1. RhPt₂Zn (R3̄m, #166), (112̄0) slab, 9.6 Å film: HSE06 (remark: doubtful: it includes the strain energy of another functional's geometry) surface energy γ 1.87 J/m²